Crystal, Symmetry, Method, Computed smallest valence-to-conduction band gap at the same k-point [eV]
orthorhombic ordered W0.75Mo0.25Se1.5Te0.5, "Pmm2, no. 25", rSCAN, 1.049